We ran r²SCAN on cubic Cr4MnAgS8 [F-43m, #216] (at 300 K) (remark: metallic, and in good metals electrons carry most of the heat; the lattice part leaves out scattering by electrons, so may be too high) and found that its phonon thermal conductivity (κ_ph) is 8.2 W m⁻¹ K⁻¹, its lattice contribution to thermal conductivity in the isotopically pure limit is 8.3 W m⁻¹ K⁻¹, its lattice thermal conductivity κ_L for 100 nm grains is 3.8 W m⁻¹ K⁻¹, its phononic thermal diffusivity is 4.1 mm²/s, its volumetric specific heat at constant volume is 1.99 MJ/(m³ K) and its C_v-weighted anharmonic phonon linewidth as % of frequency is 0.77.
We ran r2SCAN+rVV10 on Cu2In2Te3S [C2] (at 300 K) and found that its phonon thermal conductivity (κ_ph) is 5.6 W m⁻¹ K⁻¹, its lattice contribution to thermal conductivity in the isotopically pure limit is 5.7 W m⁻¹ K⁻¹, its lattice thermal conductivity κ_L for 100 nm grains is 2.8 W m⁻¹ K⁻¹, its phononic thermal diffusivity is 3.9 mm²/s, its volumetric specific heat at constant volume is 1.45 MJ/(m³ K) and its C_v-weighted anharmonic phonon linewidth as % of frequency is 1.7.
When monoclinic Sc2O5Se [P21/c, #14] (at 300 K) is calculated with r²SCAN, the phonon thermal conductivity (κ_ph) is 3.8 W m⁻¹ K⁻¹, the lattice contribution to thermal conductivity in the isotopically pure limit is 3.8 W m⁻¹ K⁻¹, the lattice thermal conductivity κ_L for 100 nm grains is 2.7 W m⁻¹ K⁻¹, the phononic thermal diffusivity is 1.6 mm²/s, the volumetric specific heat at constant volume is 2.32 MJ/(m³ K) and the C_v-weighted anharmonic phonon linewidth as % of frequency is 1.8.
We ran r²SCAN on rhombohedral YNaS2 [R-3m, #166] (at 300 K) and found that its phonon thermal conductivity (κ_ph) is 4.7 W m⁻¹ K⁻¹, its lattice contribution to thermal conductivity in the isotopically pure limit is 4.7 W m⁻¹ K⁻¹, its lattice thermal conductivity κ_L for 100 nm grains is 3.6 W m⁻¹ K⁻¹, its phononic thermal diffusivity is 2.8 mm²/s, its volumetric specific heat at constant volume is 1.70 MJ/(m³ K) and its C_v-weighted anharmonic phonon linewidth as % of frequency is 1.6.
We ran r²SCAN on orthorhombic Mg8B5N10I [Imma, #74] (at 300 K) and found that its lattice contribution to the thermal conductivity parallel to a is 9.8 W m⁻¹ K⁻¹, its lattice thermal conductivity along the b axis is 7.5 W m⁻¹ K⁻¹ and its LTC along the c-axis is 7.9 W m⁻¹ K⁻¹.
We ran r²SCAN on monoclinic Cu3AsSeS3 [Cm, #8] (at 300 K) and found that its phonon thermal conductivity (κ_ph) is 4.1 W m⁻¹ K⁻¹, its lattice contribution to thermal conductivity in the isotopically pure limit is 4.1 W m⁻¹ K⁻¹, its lattice thermal conductivity κ_L for 100 nm grains is 2.1 W m⁻¹ K⁻¹, its phononic thermal diffusivity is 2.0 mm²/s, its volumetric specific heat at constant volume is 2.03 MJ/(m³ K) and its C_v-weighted anharmonic phonon linewidth as % of frequency is 3.4.
When orthorhombic ZnMg2O3 [Cmc21, #36] (at 300 K) is calculated with r²SCAN, the lattice contribution to the thermal conductivity parallel to a is 26 W m⁻¹ K⁻¹, the lattice thermal conductivity along the b axis is 27 W m⁻¹ K⁻¹ and the LTC along the c-axis is 36 W m⁻¹ K⁻¹.
We ran r2SCAN+U on monoclinic TaFeLaCaO6 [Pc, #7] (at 600 K) and found that its lattice contribution to the thermal conductivity parallel to a is 1.9 W m⁻¹ K⁻¹, its lattice thermal conductivity along the b axis is 1.6 W m⁻¹ K⁻¹ and its LTC along the c-axis is 1.9 W m⁻¹ K⁻¹.
We ran r²SCAN on trigonal AgSbTeO6 [P-31c, #163] (at 600 K) and found that its phonon thermal conductivity (κ_ph) is 2.0 W m⁻¹ K⁻¹, its lattice contribution to thermal conductivity in the isotopically pure limit is 2.0 W m⁻¹ K⁻¹, its lattice thermal conductivity κ_L for 100 nm grains is 1.9 W m⁻¹ K⁻¹, its phononic thermal diffusivity is 0.73 mm²/s, its volumetric specific heat at constant volume is 2.76 MJ/(m³ K) and its C_v-weighted anharmonic phonon linewidth as % of frequency is 3.7.
We ran r2SCAN+U on triclinic NiCu2Ba2F12 [P-1, #2] (at 300 K) and found that its lattice contribution to the thermal conductivity parallel to a is 1.9 W m⁻¹ K⁻¹, its lattice thermal conductivity along the b axis is 2.0 W m⁻¹ K⁻¹ and its LTC along the c-axis is 1.6 W m⁻¹ K⁻¹.
We ran r2SCAN+rVV10 on orthorhombic HfZnBa2S5 [Cmc21, #36] (at 300 K) and found that its phonon thermal conductivity (κ_ph) is 1.8 W m⁻¹ K⁻¹, its lattice contribution to thermal conductivity in the isotopically pure limit is 1.8 W m⁻¹ K⁻¹, its lattice thermal conductivity κ_L for 100 nm grains is 1.3 W m⁻¹ K⁻¹, its phononic thermal diffusivity is 1.2 mm²/s, its volumetric specific heat at constant volume is 1.57 MJ/(m³ K) and its C_v-weighted anharmonic phonon linewidth as % of frequency is 3.1.
We ran r2SCAN+rVV10 on Al2TeSe4 [I4/m] (at 300 K) and found that its phonon thermal conductivity (κ_ph) is 4.9 W m⁻¹ K⁻¹, its lattice contribution to thermal conductivity in the isotopically pure limit is 5.0 W m⁻¹ K⁻¹, its lattice thermal conductivity κ_L for 100 nm grains is 3.0 W m⁻¹ K⁻¹, its phononic thermal diffusivity is 3.3 mm²/s, its volumetric specific heat at constant volume is 1.48 MJ/(m³ K) and its C_v-weighted anharmonic phonon linewidth as % of frequency is 1.1.
We ran r²SCAN on trigonal Bi2BaO6 [P-31m, #162] (at 300 K) and found that its lattice contribution to the thermal conductivity parallel to a is 5.0 W m⁻¹ K⁻¹, its lattice thermal conductivity along the b axis is 5.0 W m⁻¹ K⁻¹ and its LTC along the c-axis is 2.6 W m⁻¹ K⁻¹.
We ran r²SCAN on CaLa2PdO6 [P21/c] (at 600 K) and found that its phonon thermal conductivity (κ_ph) is 1.8 W m⁻¹ K⁻¹, its lattice contribution to thermal conductivity in the isotopically pure limit is 1.8 W m⁻¹ K⁻¹, its lattice thermal conductivity κ_L for 100 nm grains is 1.5 W m⁻¹ K⁻¹, its phononic thermal diffusivity is 0.62 mm²/s, its volumetric specific heat at constant volume is 2.86 MJ/(m³ K) and its C_v-weighted anharmonic phonon linewidth as % of frequency is 5.8.
When rankinite (Ca3Si2O7) (at 300 K) is calculated with r²SCAN, the phonon thermal conductivity (κ_ph) is 1.7 W m⁻¹ K⁻¹, the lattice contribution to thermal conductivity in the isotopically pure limit is 1.7 W m⁻¹ K⁻¹, the lattice thermal conductivity κ_L for 100 nm grains is 1.6 W m⁻¹ K⁻¹, the phononic thermal diffusivity is 0.79 mm²/s, the volumetric specific heat at constant volume is 2.19 MJ/(m³ K) and the C_v-weighted anharmonic phonon linewidth as % of frequency is 3.8.
When monoclinic WCaO4 [P2/c, #13] (at 600 K) is calculated with r²SCAN, the lattice contribution to the thermal conductivity parallel to a is 1.9 W m⁻¹ K⁻¹, the lattice thermal conductivity along the b axis is 1.2 W m⁻¹ K⁻¹ and the LTC along the c-axis is 2.4 W m⁻¹ K⁻¹.